First-principles data

When CrRu₃(100) surface (Pmmn, #59) (8.4 Å thick layer) is calculated with DFT (PBEsol), the density of states within about 0.2 eV of the Fermi level is 1.115 states/eV per atom.
We ran r2SCAN meta-GGA on a (11-20) film of Mn2ZnC (about 8 Å thick (on the ordered crystal's own axes), with Fe for the outermost Mn) and found that its density of states within about 0.2 eV of the Fermi level is 0.464 states/eV per atom, its spin polarisation near the Fermi level is -29.10 % and its largest spin moment on one atom is 2.481 μB.
We ran r2SCAN meta-GGA on LaPd₄Sn₂(001) surface (P4₂/mnm, #136) (4.2 Å thick layer) and found that its density of states within about 0.2 eV of the Fermi level is 1.034 states/eV per atom.
When Co₃FeGe(110) surface (Cmcm, #63) (7.6 Å thick layer) is calculated with r2SCAN meta-GGA, the density of states within about 0.2 eV of the Fermi level is 0.543 states/eV per atom, the spin polarisation near the Fermi level is -39.13 % and the largest spin moment on one atom is 3.204 μB.